{"formula": "TiSi2O6 glass", "case": "one NH3 molecule, at one cell's bottleneck, in a ring of 1 Ti, 7 Si and 8 O atoms, centred 1.71 Å from the nearest atom of the undisturbed glass, closest contact H to O 1.98 Å", "xc": "r2SCAN+rVV10", "remark": "not checked against measurements; a learned potential made the glass; a lower path may be missing", "barrier to permeation (highest point of the easiest path through the glass, relative to the free gas) [eV]": 0.66, "barrier to diffusion (highest point of the easiest path through the glass, relative to the lowest site) [eV]": 2.33, "zero-point correction to the barrier to permeation [eV]": 0.12}
{"formula": "amorphous ZrSiO4", "case": "one N2 molecule, at one cell's bottleneck, in a ring of 2 Zr, 3 Si and 5 O atoms, centred 1.85 Å from the nearest atom of the undisturbed glass, closest contact N to O 2.26 Å", "xc": "rev-vdW-DF2 on r2SCAN+rVV10 geometries", "remark": "not checked against measurements; a learned potential made the glass", "barrier to permeation (highest point of the easiest path through the glass, relative to the free gas) [eV]": 2.78, "barrier to diffusion (highest point of the easiest path through the glass, relative to the lowest site) [eV]": 2.36}
{"formula": "InGaZnO4 glass", "case": "one Ne atom, at one cell's bottleneck, in a ring of 2 Ga, 2 In, 1 Zn and 5 O atoms, centred 1.79 Å from the nearest atom of the undisturbed glass, closest contact Ne to O 2.31 Å", "xc": "r2SCAN+rVV10", "remark": "not checked against measurements; a learned potential made the glass; bonds of the glass change", "barrier to permeation (highest point of the easiest path through the glass, relative to the free gas) [eV]": 2.10, "barrier to diffusion (highest point of the easiest path through the glass, relative to the lowest site) [eV]": 1.62, "zero-point correction to the barrier to permeation [eV]": 0.04}
{"formula": "Zr2Al2O7 glass", "case": "one Ar atom, at one cell's bottleneck, in a ring of 4 Al, 1 Zr and 5 O atoms, centred 1.76 Å from the nearest atom of the undisturbed glass, closest contact Ar to O 2.34 Å", "xc": "rev-vdW-DF2 on r2SCAN+rVV10 geometries", "remark": "not checked against measurements; a learned potential made the glass; bonds of the glass change; a lower path may be missing", "barrier to permeation (highest point of the easiest path through the glass, relative to the free gas) [eV]": 5.59, "barrier to diffusion (highest point of the easiest path through the glass, relative to the lowest site) [eV]": 4.24}
{"formula": "amorphous Si40O70 (SiOₓ, x = 1.75)", "case": "one He atom, at one cell's bottleneck, in a ring of 7 Si and 7 O atoms, centred 2.07 Å from the nearest atom of the undisturbed glass, closest contact He to O 2.28 Å", "xc": "r2SCAN on r2SCAN+rVV10 geometries", "remark": "not checked against measurements; the glass is a bond-switching model", "barrier to permeation (highest point of the easiest path through the glass, relative to the free gas) [eV]": 0.42}
{"formula": "Sc2O3 glass", "case": "one He atom, at one cell's bottleneck, in a ring of 4 Sc and 4 O atoms, centred 1.5 Å from the nearest atom of the undisturbed glass, closest contact He to O 2.04 Å", "xc": "r2SCAN on r2SCAN+rVV10 geometries", "remark": "not checked against measurements; a learned potential made the glass", "barrier to permeation (highest point of the easiest path through the glass, relative to the free gas) [eV]": 1.42, "barrier to diffusion (highest point of the easiest path through the glass, relative to the lowest site) [eV]": 0.89}
{"formula": "HfAl2O5 glass", "case": "one N2 molecule", "xc": "r2SCAN on r2SCAN+rVV10 geometries", "remark": "not checked against measurements; a learned potential made the glass; for the intact gas, which may also react with the glass; in some cells the gas is partly an ion, which semilocal DFT favours, or one of the path's saddles is unconfirmed, so the barrier may be too low, or a lower path may be missing, or the gas reacts beyond the saddle", "barrier to permeation (highest point of the easiest path through the glass, relative to the free gas, median over 5 cells) [eV]": 4.97}
{"formula": "Hf2Si2O5N2 glass", "case": "one triplet O2 molecule, at one cell's bottleneck, in a ring of 2 Hf, 4 Si, 2 N and 4 O atoms, centred 1.84 Å from the nearest atom of the undisturbed glass, closest contact O to O 2.32 Å", "xc": "PBE0-D3(BJ) on r2SCAN+rVV10 geometries", "remark": "not checked against measurements; a learned potential made the glass; the search can miss sites where the gas takes an electron or reacts; for the intact gas, which may also react with the glass", "barrier to permeation (highest point of the easiest path through the glass, relative to the free gas) [eV]": 2.70}